NbLi$_7$ [#225] by SCAN (remark: doubtful: it includes the strain energy of another functional's geometry) → formation energy 0.46 eV/atom
Al$_7$P$_2$As$_3$Sb$_2$ [#160] by DFT-r2SCAN → formation energy -0.50 eV/atom
RbHSe [#11] by BEEF-vdW → formation energy -0.72 eV/atom
ScTiMn$_4$ [#123] by RPA@PBEsol (remark: doubtful: it includes the strain energy of another functional's geometry) → formation energy -0.04 eV/atom
TlInTe [C2/m] by PET-MAD-S 1.6 (machine-learned potential) → formation energy -0.34 eV/atom
HfSHCl [#160] by RPA@r²SCAN → formation energy -1.46 eV/atom
C6F4Cl2 [P21/c] by r²SCAN+D3(BJ) → formation energy -0.70 eV/atom
TaMoCN [#156], 19% unlike-species pairs, P3m1 ordering by vdW-DF2 (remark: doubtful: it includes the strain energy of another functional's geometry) → formation energy -0.50 eV/atom
CuZnGa2 [Cmcm] by optB88-vdW (remark: doubtful: it includes the strain energy of another functional's geometry) → formation energy 0.03 eV/atom
PtAgSn$_6$ [#148] by DFT-HSE06 → formation energy -0.05 eV/atom
GeSi$_7$C$_2$ [#44] by DFT-PBEsol → formation energy 0.17 eV/atom
BaAu [#62] by WC (remark: doubtful: it includes the strain energy of another functional's geometry) → formation energy -0.70 eV/atom
C$_{22}$H$_{12}$S$_4$ [#2] by HSE06+D3(BJ) (remark: doubtful: it includes the strain energy of another functional's geometry) → formation energy 0.04 eV/atom
Ti$_6$NiAs$_2$ [#189] by DFT-HSE06 → formation energy -0.76 eV/atom
PS2 [P-3m1] by RPA@r²SCAN → formation energy -0.05 eV/atom
Lu2IrCrO8 [Cmmm] by DFT-PBEsol → formation energy -2.15 eV/atom
Ti$_6$Sc$_2$N [#164] by DFT (LDA) (remark: doubtful: it includes the strain energy of another functional's geometry) → formation energy -0.46 eV/atom
FeAl$_2$B$_2$ [#127] by optB86b-vdW → formation energy -0.23 eV/atom
K$_2$PuCl$_6$ [#12] by DFT-PBEsol → formation energy -1.94 eV/atom
Co$_3$Zn$_2$B$_2$ [#65] by MACE-MPA-0 (machine-learned potential) → formation energy -0.16 eV/atom
TaW$_2$Cu [#225] by DFT-PBEsol → formation energy 0.44 eV/atom
MgZrCo2 [Fm-3m] by optB88-vdW (remark: doubtful: it includes the strain energy of another functional's geometry) → formation energy -0.26 eV/atom
Co4RuNi [P-6m2] by DFT (LDA) (remark: doubtful: it includes the strain energy of another functional's geometry) → formation energy 0.12 eV/atom
LaAlOSe2 [P4/nmm] by WC (remark: doubtful: it includes the strain energy of another functional's geometry) → formation energy -2.04 eV/atom
Au$_2$GeS$_3$ [#44] by DFT-PBEsol → formation energy -0.06 eV/atom
Ca$_2$AlSbO$_6$ [#225] by DFT-PBEsol → formation energy -2.60 eV/atom
MgHg$_3$S$_2$Se$_2$ [#42] by DFT-PBEsol → formation energy -0.45 eV/atom
AlInTe$_3$ [#160] by DFT-r2SCAN (remark: doubtful: it includes the strain energy of another functional's geometry) → formation energy -0.43 eV/atom
HfPt2Se3Te3 [P31m] by r²SCAN-L (remark: doubtful: it includes the strain energy of another functional's geometry) → formation energy -0.60 eV/atom
Ba$_4$N$_4$ClF [#5] by DFT-HSE06 (remark: doubtful: it includes the strain energy of another functional's geometry) → formation energy -1.39 eV/atom
InAu$_2$Sb [#11] by DFT-PBEsol → formation energy -0.12 eV/atom
Zn$_5$NiSe$_8$ [#216] by DFT-r2SCAN → formation energy -0.34 eV/atom